Calculated properties

| formula | space group | case | method | remark | result |
|---|---|---|---|---|---|
| Ga6PAs5 | P3m1 | Si substituting for As (site 1 of 5), 5% Si | PBEsol | - | lattice parameter along the a axis 3.957 angstrom; cell length c 19.61 angstrom; mean distance between the dopant and its 4 nearest neighbours 2.378 angstrom; volumetric strain based on volume per atom -0.206 % |
| Ga2S3 (digallium trisulfide) | R-3, no. 148 | (11-20) surface, 12.4 Å slab | PBE | doubtful: the cells may differ in a second way, such as a distortion that only some of them made, so their differences needn't come from the stated change | surface energy -0.29 J m-2 |